Simulation summary

- Al3La3Si2Zn (10-10) surface in P-62m, 18.7 Å thin film: r2SCAN+SOC density of states within about 0.2 eV of the Fermi level 0.344 states/eV per atom
- Ni2Rh7 in P-31m: GGA-PBEsol density of states within about 0.2 eV of the Fermi level 1.664 states/eV per atom, spin polarisation near the Fermi level 1.13 %, largest spin moment on one atom 0.200 μB